Calculated properties

## Ir (Fm-3m), free-standing 2.32 nm thick (110) film, 17 atomic layers thick, [001] transport direction, T = 300 K
PBEsol + non-self-consistent spin-orbit coupling on rescaled r2SCAN geometries results
remark: not checked against measurements
ballistic conductance per unit width at E − E_F = -0.2 eV: 30.2 G₀/nm
ballistic conductance per unit width at E − E_F = -0.1 eV: 29.6 G₀/nm
ballistic conductance per unit width at E − E_F = +0.1 eV: 31.2 G₀/nm
ballistic conductance per unit width at E − E_F = +0.2 eV: 32.0 G₀/nm

## RuAl (Pm-3m), free-standing 0.63 nm thick (110) film, 3 atomic layers thick, [1-10] transport direction, T = 300 K
r²SCAN results
remark: not checked against measurements
ballistic conductance per unit width at E − E_F = -0.2 eV: 7.05 G₀/nm
ballistic conductance per unit width at E − E_F = -0.1 eV: 6.74 G₀/nm
ballistic conductance per unit width at E − E_F = +0.1 eV: 7.27 G₀/nm
ballistic conductance per unit width at E − E_F = +0.2 eV: 6.94 G₀/nm

## Ta (Im-3m), free-standing 1.81 nm thick (111) film, 19 atomic layers thick, [10-1] transport direction, T = 300 K
RPBE on rescaled r2SCAN geometries results
remark: not checked against measurements; functionals differ widely on its moments
ballistic-limit G/W: 16.9 G₀/nm
area-specific ballistic conductance G_bal/A: 0.714 ×10¹⁵ S/m²
(G_bal/A)/(G_bal/A)_bulk: 0.424
conductivity ratio σ/σ_bulk assuming equal, constant relaxation times: 0.179

## PtAl (P213), free-standing 2.93 nm thick (100) film, 24 atomic layers, both faces Al/Pt-terminated and cut 0.92 Å above the next Al/Pt layer, 300 K, current along the more conductive in-plane <100> axis
PBEsol + non-self-consistent spin-orbit coupling on rescaled r2SCAN geometries results
remark: not checked against measurements
ballistic-limit G/W: 6.35 G₀/nm
area-specific ballistic conductance G_bal/A: 0.168 ×10¹⁵ S/m²
(G_bal/A)/(G_bal/A)_bulk: 0.852
conductivity ratio σ/σ_bulk assuming equal, constant relaxation times: 0.815

## MoP (P-6m2), free-standing 1.75 nm thick (0001) film, thickness 11 atomic layers, two Mo-terminated surfaces, T = 300 K, I ∥ [1-100]
PBEsol on rescaled r2SCAN geometries results
remark: not checked against measurements
ballistic conductance per unit width at E − E_F = -0.2 eV: 15.5 G₀/nm
ballistic conductance per unit width at E − E_F = -0.1 eV: 14.4 G₀/nm
ballistic conductance per unit width at E − E_F = +0.1 eV: 13.0 G₀/nm
ballistic conductance per unit width at E − E_F = +0.2 eV: 13.2 G₀/nm

## Mo (Im-3m), free-standing 0.22 nm thick (110) film, 1 atomic layer, 300 K, current along [1-1-1]
RPBE on rescaled r2SCAN geometries results
remark: not checked against measurements; the relaxation wasn't fully converged; functionals differ widely on its moments
ballistic-limit G/W: 10.6 G₀/nm
area-specific ballistic conductance G_bal/A: 3.68 ×10¹⁵ S/m²
(G_bal/A)/(G_bal/A)_bulk: 3.01
conductivity ratio σ/σ_bulk assuming equal, constant relaxation times: 2.48

## Rh (Fm-3m), free-standing 0.76 nm thick (100) film, 4 atomic layers thick, top surface covered by an ordered nitrogen overlayer at 6.9 atoms nm⁻², T = 300 K, current ∥ [001]
PBEsol on rescaled r2SCAN geometries results
remark: not checked against measurements
ballistic-limit G/W: 13.9 G₀/nm
area-specific ballistic conductance G_bal/A: 1.43 ×10¹⁵ S/m²
(G_bal/A)/(G_bal/A)_bulk: 0.596
conductivity ratio σ/σ_bulk assuming equal, constant relaxation times: 0.347

## MoSi2 (I4/mmm), free-standing 1.17 nm thick (001) film, conduction along [010] at 300 K, slab of 9 atomic layers cleaved to leave Si 1.29 Å above the underlying Mo plane on each face, ordered array of 9.7 H adatoms per nm² on the upper face
RPBE on rescaled r2SCAN geometries results
remark: not checked against measurements
ballistic conductance per unit width at E − E_F = -0.2 eV: 5.46 G₀/nm
ballistic conductance per unit width at E − E_F = -0.1 eV: 5.40 G₀/nm
ballistic conductance per unit width at E − E_F = +0.1 eV: 5.51 G₀/nm
ballistic conductance per unit width at E − E_F = +0.2 eV: 5.41 G₀/nm

## CoAl (Pm-3m), free-standing 2.99 nm thick (110) film, 15 atomic layers thick, [001] transport direction, T = 300 K
r2SCAN on rescaled PBEsol geometries results
remark: not checked against measurements
ballistic-limit G/W: 17.7 G₀/nm
area-specific ballistic conductance G_bal/A: 0.459 ×10¹⁵ S/m²
(G_bal/A)/(G_bal/A)_bulk: 1.10
conductivity ratio σ/σ_bulk assuming equal, constant relaxation times: 0.840

## Os (P63/mmc), free-standing 1.1 nm thick (11-20) film, 8 atomic layers, 300 K, current along [1-100]
r²SCAN results
remark: not checked against measurements; the relaxation wasn't fully converged; magnetic here, unlike the bulk, perhaps spuriously; functionals differ widely on its moments
ballistic conductance per unit width at E − E_F = -0.2 eV: 9.18 G₀/nm
ballistic conductance per unit width at E − E_F = -0.1 eV: 9.90 G₀/nm
ballistic conductance per unit width at E − E_F = +0.1 eV: 9.08 G₀/nm
ballistic conductance per unit width at E − E_F = +0.2 eV: 9.18 G₀/nm

## Au (Fm-3m), free-standing 0.73 nm thick (110) film, 5 atomic layers thick, [001] transport direction, T = 300 K
PBEsol on rescaled r2SCAN geometries results
remark: not checked against measurements
ballistic-limit G/W: 7.18 G₀/nm
area-specific ballistic conductance G_bal/A: 0.771 ×10¹⁵ S/m²
(G_bal/A)/(G_bal/A)_bulk: 0.873
conductivity ratio σ/σ_bulk assuming equal, constant relaxation times: 0.735

## NiAl (Pm-3m), free-standing 4.05 nm thick (110) film, 20 atomic layers thick, [001] transport direction, T = 300 K
RPBE on rescaled r2SCAN geometries results
remark: not checked against measurements
ballistic conductance per unit width at E − E_F = -0.2 eV: 49.6 G₀/nm
ballistic conductance per unit width at E − E_F = -0.1 eV: 48.7 G₀/nm
ballistic conductance per unit width at E − E_F = +0.1 eV: 46.5 G₀/nm
ballistic conductance per unit width at E − E_F = +0.2 eV: 45.4 G₀/nm

## Al (Fm-3m), free-standing 1.15 nm thick (111) film, 5 atomic layers, with 7.3 O atoms/nm² adsorbed in an ordered layer on the top face, 300 K, current along [1-21]
PBEsol on rescaled r2SCAN geometries results
remark: not checked against measurements
ballistic conductance per unit width at E − E_F = -0.2 eV: 13.7 G₀/nm
ballistic conductance per unit width at E − E_F = -0.1 eV: 13.5 G₀/nm
ballistic conductance per unit width at E − E_F = +0.1 eV: 14.1 G₀/nm
ballistic conductance per unit width at E − E_F = +0.2 eV: 14.3 G₀/nm

## ZrN (Fm-3m), free-standing 1.83 nm thick (100) film, 8 atomic layers thick, [011] transport direction, T = 300 K
r²SCAN results
remark: not checked against measurements
ballistic conductance per unit width at E − E_F = -0.2 eV: 22.4 G₀/nm
ballistic conductance per unit width at E − E_F = -0.1 eV: 23.0 G₀/nm
ballistic conductance per unit width at E − E_F = +0.1 eV: 24.1 G₀/nm
ballistic conductance per unit width at E − E_F = +0.2 eV: 25.4 G₀/nm

## Nb (Im-3m), free-standing 0.94 nm thick (110) film, 4 atomic layers, 300 K, current along [1-1-1]
RPBE on rescaled r2SCAN geometries results
remark: not checked against measurements
ballistic-limit G/W: 16.1 G₀/nm
area-specific ballistic conductance G_bal/A: 1.32 ×10¹⁵ S/m²
(G_bal/A)/(G_bal/A)_bulk: 0.718
conductivity ratio σ/σ_bulk assuming equal, constant relaxation times: 0.595

## TiSi2 (Fddd), free-standing 1.07 nm thick (001) film, a < b < c setting, 5 atomic layers thick, ordered F adlayer on the top surface at 5.1 atoms/nm², T = 300 K, transport along [100]
r²SCAN results
remark: not checked against measurements
ballistic-limit G/W: 5.29 G₀/nm
area-specific ballistic conductance G_bal/A: 0.385 ×10¹⁵ S/m²
(G_bal/A)/(G_bal/A)_bulk: 0.575
conductivity ratio σ/σ_bulk assuming equal, constant relaxation times: 0.390

## NiSi2 (Fm-3m), free-standing 1.86 nm thick (111) film, slab of 18 atomic planes cleaved to leave Si 0.78 Å above the underlying Ni plane on each face, conduction along [1-21] at 300 K
PBEsol on rescaled r2SCAN geometries results
remark: not checked against measurements
ballistic-limit G/W: 12.5 G₀/nm
area-specific ballistic conductance G_bal/A: 0.519 ×10¹⁵ S/m²
(G_bal/A)/(G_bal/A)_bulk: 0.854
conductivity ratio σ/σ_bulk assuming equal, constant relaxation times: 0.649

## Ru (P63/mmc), free-standing 0.43 nm thick (0001) film, 2 atomic layers thick, [1-100] transport direction, T = 300 K
r²SCAN results
remark: not checked against measurements
ballistic-limit G/W: 8.69 G₀/nm
area-specific ballistic conductance G_bal/A: 1.58 ×10¹⁵ S/m²
(G_bal/A)/(G_bal/A)_bulk: 1.12
conductivity ratio σ/σ_bulk assuming equal, constant relaxation times: 0.796

## Cu (Fm-3m), free-standing 1.86 nm thick (111) film, 9 atomic layers, 300 K, current along [10-1]
RPBE on rescaled r2SCAN geometries results
remark: not checked against measurements
ballistic conductance per unit width at E − E_F = -0.2 eV: 27.2 G₀/nm
ballistic conductance per unit width at E − E_F = -0.1 eV: 27.6 G₀/nm
ballistic conductance per unit width at E − E_F = +0.1 eV: 28.0 G₀/nm
ballistic conductance per unit width at E − E_F = +0.2 eV: 28.2 G₀/nm

## CoSi (P213), free-standing 0.44 nm thick (100) film, 8 atomic planes, Co/Si-terminated top and bottom, each cut 1.32 Å above the next Co/Si plane, 300 K, J ∥ higher-σ in-plane <100> axis
PBEsol on rescaled r2SCAN geometries results
remark: not checked against measurements; functionals differ widely on its moments
ballistic-limit G/W: 3.75 G₀/nm
area-specific ballistic conductance G_bal/A: 0.663 ×10¹⁵ S/m²
(G_bal/A)/(G_bal/A)_bulk: 8.76
conductivity ratio σ/σ_bulk assuming equal, constant relaxation times: 10.2
G↑/(G↑ + G↓) in the ballistic limit (↑ = majority spin): 45 %

## CoSi2 (Fm-3m), free-standing 1.24 nm thick (100) film, 9 atomic layers, both faces Si-terminated, with 7.1 N atoms/nm² adsorbed in an ordered layer on the top face, 300 K, current along [011]
PBEsol on rescaled r2SCAN geometries results
remark: not checked against measurements
ballistic-limit G/W: 8.92 G₀/nm
area-specific ballistic conductance G_bal/A: 0.557 ×10¹⁵ S/m²
(G_bal/A)/(G_bal/A)_bulk: 0.693
conductivity ratio σ/σ_bulk assuming equal, constant relaxation times: 0.590
ballistic conductance normalized to the clean-film value in the same crystallographic direction: 0.646

## Al3Sc (Pm-3m), free-standing 0.61 nm thick (100) film, 3 atomic layers, both faces Al-terminated, with 6 N atoms/nm² adsorbed in an ordered layer on the top face, 300 K, current along [011]
r²SCAN results
remark: not checked against measurements
ballistic-limit G/W: 2.76 G₀/nm
area-specific ballistic conductance G_bal/A: 0.349 ×10¹⁵ S/m²
(G_bal/A)/(G_bal/A)_bulk: 0.611
conductivity ratio σ/σ_bulk assuming equal, constant relaxation times: 0.380
ballistic conductance normalized to the clean-film value in the same crystallographic direction: 0.508

## PtSi (Pnma), free-standing 0.84 nm thick (100) film, 12 atomic layers, both faces Si-terminated and cut 0.96 Å above the next Pt layer, 300 K, current along [001]
PBEsol on rescaled r2SCAN geometries results
remark: not checked against measurements
ballistic-limit G/W: 3.79 G₀/nm
area-specific ballistic conductance G_bal/A: 0.351 ×10¹⁵ S/m²
(G_bal/A)/(G_bal/A)_bulk: 0.881
conductivity ratio σ/σ_bulk assuming equal, constant relaxation times: 0.589

## IrAl (Pm-3m), free-standing 1.12 nm thick (111) film, thickness 13 atomic layers, two Al-terminated surfaces, T = 300 K, I ∥ [1-21]
RPBE on rescaled r2SCAN geometries results
remark: not checked against measurements
ballistic conductance per unit width at E − E_F = -0.2 eV: 9.53 G₀/nm
ballistic conductance per unit width at E − E_F = -0.1 eV: 8.76 G₀/nm
ballistic conductance per unit width at E − E_F = +0.1 eV: 7.35 G₀/nm
ballistic conductance per unit width at E − E_F = +0.2 eV: 6.80 G₀/nm